Computed values

compound & case & theory & remark & charge state stable throughout the band gap of Si$_{0.75}$Ge$_{0.25}$ [e] \\
\hline
O interstitial at the SiO$_{2}$/Si$_{0.75}$Ge$_{0.25}$(110) interface (Si$_{0.75}$Ge$_{0.25}$ strained to Si) & 0.3 Å into the amorphous SiO2 from interface 1, bonded to 2 Si at charge 0 & HISS & one site in one model; shallow levels aren't counted; the defect moves or rebonds away from this site & 0.00 \\